Formula	Symmetry	Theory	Distance to the next valence band [eV]
K2ZnGeBr6	R3	r²SCAN+rVV10	0.95
zinc-blende gallium monoarsenide	F-43m	r²SCAN	0.00
K5CuAs2	P6_3/mmc	r²SCAN+rVV10	0.00
LiCuF2	R-3m	r²SCAN	0.87